Computed values

Sc2GaS (space group Cmcm) was studied in DFT (r2SCAN), where its ρ equals 4.25 g/cm3, its decomposition energy (negative if stable) equals -21 meV/atom, its cohesive energy equals 4.89 eV atom⁻¹ and its DOS at the Fermi level equals 0.43 per eV per atom.

Within DFT (r2SCAN), CaAcIn2 (space group Fm-3m) is found to have a ρ of 6.46 g/cm3, a decomposition energy (negative if stable) of 28 meV/atom, a cohesive energy of 3.17 eV atom⁻¹ and a DOS at the Fermi level of 0.67 per eV per atom.

Within r2SCAN+rVV10, Pd8Si (space group I4/mmm) is found to have a ρ of 11.31 g/cm3, a decomposition energy (negative if stable) of 78 meV/atom, a cohesive energy of 4.69 eV atom⁻¹ and a DOS at the Fermi level of 1.10 per eV per atom.

Within DFT (r2SCAN), Ca3Ag3SiP2 (space group P-62m) is found to have a ρ of 4.92 g/cm3, a decomposition energy (negative if stable) of 22 meV/atom, a cohesive energy of 3.66 eV atom⁻¹ and a DOS at the Fermi level of 0.23 per eV per atom.

Within DFT (r2SCAN), Nb5Se2S2 (space group C2/m) is found to have a ρ of 7.02 g/cm3, a decomposition energy (negative if stable) of 17 meV/atom, a cohesive energy of 5.69 eV atom⁻¹ and a DOS at the Fermi level of 0.51 per eV per atom.

Zn2GeTe4 (space group I-4) was studied in r2SCAN+rVV10, where its ρ equals 5.72 g/cm3, its decomposition energy (negative if stable) equals 15 meV/atom and its cohesive energy equals 2.80 eV atom⁻¹.

Within hybrid DFT (HSE06), In26RuN27 (space group F-43m) is found to have a ρ of 6.91 g/cm3 and a decomposition energy (negative if stable) of 155 meV/atom.

NiSO4 (nickel sulfate) (space group Cmcm) was studied in r2SCAN+U, where its ρ equals 4.00 g/cm3 and its decomposition energy (negative if stable) equals -102 meV/atom. Measurements on it find a density of 4.01 g/cm³ (orthorhombic, 298 K).

TaPd23Sb12Te12 (space group R3) was studied in DFT (r2SCAN), where its ρ equals 9.09 g/cm3, its decomposition energy (negative if stable) equals 42 meV/atom, its cohesive energy equals 3.71 eV atom⁻¹ and its DOS at the Fermi level equals 0.43 per eV per atom.

Within r2SCAN+rVV10, AgCd2AlSe4 (space group I-42m) is found to have a ρ of 5.33 g/cm3, a decomposition energy (negative if stable) of -1 meV/atom and a cohesive energy of 3.27 eV atom⁻¹.

Within DFT (r2SCAN), Cu8AlSi2 (space group P-3m1) is found to have a ρ of 7.22 g/cm3, a decomposition energy (negative if stable) of 40 meV/atom, a cohesive energy of 4.09 eV atom⁻¹ and a DOS at the Fermi level of 0.20 per eV per atom.

Within DFT (r2SCAN), 8H-silicon carbide (space group P63mc) is found to have a ρ of 3.22 g/cm3, a decomposition energy (negative if stable) of -300 meV/atom and a cohesive energy of 6.44 eV atom⁻¹. In the lab, SiC (phase not stated) shows a cohesive energy of 1230 kJ/mol (enthalpy of atomization). In the lab, SiC (α, P63mc) shows a density of 3.2 g/cm³ (ceramic, sintered).

C5H9ON (space group P21/c) was studied in r2SCAN+rVV10, where its ρ equals 1.30 g/cm3, its decomposition energy (negative if stable) equals 91 meV/atom and its cohesive energy equals 4.49 eV atom⁻¹.

Within r2SCAN+rVV10, wurtz-stannite AgCd2GaS4 is found to have a ρ of 4.76 g/cm3, a decomposition energy (negative if stable) of 0 meV/atom and a cohesive energy of 3.35 eV atom⁻¹. Measurements on AgCd2GaS4 (Pmn21) find a density of 4.7557 g/cm³ (orthorhombic, X-ray density).

Within r2SCAN+rVV10, Nd4Bi3Te (space group I4/mmm) is found to have a ρ of 8.29 g/cm3, a decomposition energy (negative if stable) of -1 meV/atom and a DOS at the Fermi level of 0.26 per eV per atom.

Mn2GeC (space group P63/mmc) was studied in r2SCAN+rVV10, where its ρ equals 7.27 g/cm3, its decomposition energy (negative if stable) equals 57 meV/atom, its cohesive energy equals 4.79 eV atom⁻¹ and its DOS at the Fermi level equals 0.10 per eV per atom.